MACE-MPA-0 (machine-learned potential) run on Sc6InSnC2 (Fm-3m, no. 225), -2% strain applied along the [110] axis finished: energy difference ΔE with respect to the unstrained lattice = 4.870 meV per atom, uniaxial tensile stress (negative in compression) = -4.261 GPa
PBE run on wurtzite InSb (P6_3mc, no. 186) finished: K0 = 36 GPa; vs experiment: InSb (F-43m): bulk modulus 46.7 GPa (298 K, from single-crystal elastic constants)
PBE0@PBE run on NaInI4, sheet finished: calculated band gap = 3.12 eV
r2SCAN run on Pr2PdO4 (I4/mmm) (remark: 4f levels left out) finished: calculated band gap = 0.00 eV